Task: estimate the DD-PBE0 on r²SCAN geometries result for one extra Al atom in amorphous SiC:H containing 42% H (q = +1, midgap Fermi level, mean over the most stable site in each supercell) (remark: not checked against measurements; the glass is a bond-switching model).
Answer: incorporation energy relative to an isolated Al atom -1.87 eV

Task: estimate the rev-vdW-DF2 on r²SCAN+rVV10 geometries result for one Ne atom in amorphous SiO2 with one OH group to six Si (modelled as Si36O75H6) (at one cell's lowest site, centred 3.15 Å from the nearest atom of the undisturbed glass, closest contact Ne to O 3.15 Å) (remark: not checked against measurements; the glass is a bond-switching model).
Answer: incorporation energy E_inc (free-gas reference, negative means bound) -0.11 eV